{"compound": "InHg2AgSe4", "space_group": "Ama2, no. 40", "method": "PET-MAD-S 1.6 (machine-learned potential)", "bulk modulus [GPa]": 47}
{"compound": "MnLiNa2H6", "space_group": "P-3m1, no. 164", "method": "PBEsol", "bulk modulus [GPa]": 18}
{"compound": "Nb2GeO6", "space_group": "C2/c, no. 15", "method": "MACE-MPA-0 (machine-learned potential)", "bulk modulus [GPa]": 93}
{"compound": "Ag2Mg2Sr3Sb4", "space_group": "P-3m1, no. 164", "system": "lattice parameters set to Sr3Mg2Ag2As4 values", "method": "PBEsol", "bulk modulus [GPa]": 86}
{"compound": "Ag2AlGaO4", "space_group": "P2/m", "method": "PBEsol", "bulk modulus [GPa]": 163}
{"compound": "Al2InAs2Sb", "space_group": "Cm, no. 8", "system": "lattice parameters set to InAl2P2Sb values", "method": "r2SCAN", "bulk modulus [GPa]": 84}
{"compound": "Pd6BBi2", "space_group": "Fm-3m", "method": "r2SCAN", "bulk modulus [GPa]": 133}
{"compound": "Al4Cu4NiCo", "space_group": "Cm, no. 8", "method": "PET-OMat-S (machine-learned potential)", "bulk modulus [GPa]": 125}
{"compound": "Al2CoPd6", "space_group": "Fmmm, no. 69", "method": "MACE-MPA-0 (machine-learned potential)", "remark": "not the ground state", "bulk modulus [GPa]": 153}
{"compound": "ordered Hf0.25Zr0.5Ti0.25N", "space_group": "C2, no. 5", "method": "MACE-MPA-0 (machine-learned potential)", "bulk modulus [GPa]": 263}
{"compound": "Ba2AsH", "space_group": "P4/nmm, no. 129", "method": "vdW-DF3-opt2", "bulk modulus [GPa]": 36}
{"compound": "Bi3Ag4Cd4Sb", "space_group": "I4mm, no. 107", "system": "lattice parameters set to Mg4Ag4Bi3Sb values", "method": "r2SCAN", "bulk modulus [GPa]": 72}
{"compound": "Ni5Au2Rh4", "space_group": "P-1, no. 2", "method": "MACE-MPA-0 (machine-learned potential)", "bulk modulus [GPa]": 190}
{"compound": "SnZrS2Se2", "space_group": "C2/m, no. 12", "method": "r2SCAN+rVV10", "bulk modulus [GPa]": 31}
{"compound": "IrTa2", "space_group": "I4/mmm, no. 139", "method": "PET-OMat-S (machine-learned potential)", "bulk modulus [GPa]": 218}
{"compound": "NiAg9Ta2", "space_group": "P4/mmm, no. 123", "method": "r2SCAN", "remark": "doubtful", "bulk modulus [GPa]": 123}
{"compound": "TiAg2MgSe4", "space_group": "I-4, no. 82", "method": "BEEF-vdW", "bulk modulus [GPa]": 42}
{"compound": "BiHgBaCs", "space_group": "F-43m, no. 216", "method": "PET-MAD-S 1.6 (machine-learned potential)", "bulk modulus [GPa]": 22}
{"compound": "PbGeS2", "space_group": "P4/mmm, no. 123", "method": "r2SCAN", "bulk modulus [GPa]": 62}
{"compound": "SrAu4Bi4", "space_group": "I4/m", "method": "PBEsol", "bulk modulus [GPa]": 54}
{"compound": "Ti3WTaC5", "space_group": "R3m, no. 160", "method": "PET-MAD-S 1.6 (machine-learned potential)", "bulk modulus [GPa]": 244}
{"compound": "BiZrMg", "space_group": "P4/nmm, no. 129", "method": "PBEsol", "bulk modulus [GPa]": 67}
{"compound": "Pb3FeMn2", "space_group": "Cmmm, no. 65", "method": "PET-OMat-S (machine-learned potential)", "bulk modulus [GPa]": 30}
{"compound": "TiGe3", "space_group": "Cmcm, no. 63", "method": "PBEsol", "bulk modulus [GPa]": 107}